Zn4AgAu2 (#166) by DFT-PBEsol -> density of states N(E) averaged over approximately E_F ± 0.2 eV 0.266 states/eV per atom
chromium diphosphide (#12), (100) face, 7.1 Å thin film by DFT-HSE06 -> density of states N(E) averaged over approximately E_F ± 0.2 eV 0.212 states/eV per atom
SnHfSc (#129), (100) face, 10.5 Å thin film by r²SCAN+SOC -> density of states N(E) averaged over approximately E_F ± 0.2 eV 1.009 states/eV per atom
PbCdCa (#189), (10-10) face, 20.0 Å thin film by DFT (LDA) -> density of states N(E) averaged over approximately E_F ± 0.2 eV 0.291 states/eV per atom
Zn2Ni2NbTi (#164), (11-20) face, 8.5 Å thin film by DFT-PBEsol -> density of states N(E) averaged over approximately E_F ± 0.2 eV 0.968 states/eV per atom
AlNiGd (#189), (10-10) face, 17.7 Å thin film by DFT-r2SCAN -> density of states N(E) averaged over approximately E_F ± 0.2 eV 0.676 states/eV per atom, spin polarization near E_F 19.88 %, maximum local spin moment 7.292 μB
Al3CuCo2 (#123) by SOGGA -> density of states N(E) averaged over approximately E_F ± 0.2 eV 0.399 states/eV per atom
Ru4MoHf5 (#123), (110) face, 4.5 Å thin film by DFT-PBEsol -> density of states N(E) averaged over approximately E_F ± 0.2 eV 0.738 states/eV per atom
GaAg3Au3 (#176), (0001) face, 11.8 Å thin film by DFT-PBEsol -> density of states N(E) averaged over approximately E_F ± 0.2 eV 0.326 states/eV per atom
Zr2HfSTe5 (#8) by TM -> density of states N(E) averaged over approximately E_F ± 0.2 eV 0.217 states/eV per atom
Sr3Au2Sn (P4/mmm) by DFT-r2SCAN -> density of states N(E) averaged over approximately E_F ± 0.2 eV 0.531 states/eV per atom
Zr3SiN (Cmcm), (100) surface, 5.1 Å film by MGGAC -> density of states N(E) averaged over approximately E_F ± 0.2 eV 0.697 states/eV per atom
Ti3ZrN4 (#139), (100) face, 6.5 Å thin film by DFT (LDA) -> density of states N(E) averaged over approximately E_F ± 0.2 eV 0.378 states/eV per atom
AgAu8 (#139) by DFT-r2SCAN -> density of states N(E) averaged over approximately E_F ± 0.2 eV 0.275 states/eV per atom
Sn5In2 (#71), (100) face, 6.7 Å thin film by DFT-HSE06 (remark: doubtful) -> density of states N(E) averaged over approximately E_F ± 0.2 eV 0.375 states/eV per atom
WTiB2 (#38), (110) face, 4.4 Å thin film by WC -> density of states N(E) averaged over approximately E_F ± 0.2 eV 0.670 states/eV per atom
Au4Fe (#139) by DFT-PBEsol -> density of states N(E) averaged over approximately E_F ± 0.2 eV 0.539 states/eV per atom, spin polarization near E_F -41.94 %, Voigt–Reuss–Hill shear modulus 36.47 GPa, aggregate Young's modulus Y (VRH) 102.2 GPa, elastic stiffness coefficient c11 236.2 GPa, elastic stiffness coefficient c12 128.3 GPa
Zn3Ir3Mg2 (#38), (010) face, 5.9 Å thin film by DFT-r2SCAN -> density of states N(E) averaged over approximately E_F ± 0.2 eV 0.728 states/eV per atom
RuV3 (#63) by DFT (LDA) -> density of states N(E) averaged over approximately E_F ± 0.2 eV 0.576 states/eV per atom
SnVS4 (#74), (110) face, 7.4 Å thin film by DFT-HSE06 -> density of states N(E) averaged over approximately E_F ± 0.2 eV 0.143 states/eV per atom, maximum local spin moment 1.702 μB
MgSnP (P4/nmm), (100) surface, 17.5 Å film by r²SCAN+SOC -> density of states N(E) averaged over approximately E_F ± 0.2 eV 0.195 states/eV per atom
Hf2Se3 (#11), (010) face, 7.3 Å thin film by HISS -> density of states N(E) averaged over approximately E_F ± 0.2 eV 0.227 states/eV per atom
GaZn2Y3, film, in (110) orientation,, with a thickness of about 8 Å by DFT-r2SCAN -> density of states N(E) averaged over approximately E_F ± 0.2 eV 0.700 states/eV per atom
LaSrSi4 (#119), (100) face, 4.4 Å thin film by r²SCAN+SOC -> density of states N(E) averaged over approximately E_F ± 0.2 eV 0.605 states/eV per atom